First-principles data

We ran DFT (PBE) on the monoclinic Ag2Ni3Sn2(001) surface (space group #12) (5.0 Å thick) and found that its density of states within about 0.2 eV of the Fermi level is 0.872 states/eV per atom.
We ran DFT (PBEsol) on the (010) surface of Sc3InAlN5 (space group Cm) (6.7 Å film) and found that its mean distance to the nearest neighbour is 2.128 Å, its distance between the film's outermost nuclei is 4.537 Å and its shortest distance between two atoms is 2.022 Å.
When a two-dimensional crystal of monoclinic SnBiSbTe4 (space group #12) (2 ML) is calculated with rVV10, the ionization potential is 5.00 eV.
We ran DFT (PBE) on orthorhombic PbCdTe2 (space group #31) and found that its formation energy is -0.34 eV/atom.
We ran DFT (PBE) on a neutral arsenic monovacancy (V(As)) in monoclinic In4AsSb2P (space group #6) (supercell of 32 atoms) and found that its calculated gap between filled and empty levels is 0.000 eV.
When a slab cut parallel to the (110) plane of InP (approximately 8 Å thick, with Ga on the outermost In sites) is calculated with PW91, the density of states within about 0.2 eV of the Fermi level is 0.376 states/eV per atom.
We ran MACE-MPA-0 (machine-learned potential) on the corundum-type Ga2O3(0001) surface (6.7 Å thick) and found that its surface energy is 0.90 J/m2.
We ran DFT-LDA on hexagonal Na2ZnTaO4 (space group #187) (remark: doubtful) and found that its density of states within about 0.4 eV of the Fermi level is 0.113 states/eV per atom.
When the hexagonal VSi2(0001) surface (10.6 Å thick) is calculated with DFT (PBEsol), the mean distance to the nearest neighbour is 2.467 Å, the distance between the film's outermost nuclei is 8.537 Å and the shortest distance between two atoms is 2.424 Å.
When the (11-20) surface of InBP2 (space group P3m1) (7.3 Å film) is calculated with DFT (PBE), the surface energy is 0.01 J/m2.
When the tetragonal Hf2Ag(100) surface (space group #139) (4.8 Å thick) is calculated with DFT (PBEsol), the work function is 3.30 eV.
We ran DFT (PBEsol) on the tetragonal Ni2B(100) surface (space group #140) (7.5 Å thick) and found that its work function is 4.25 eV.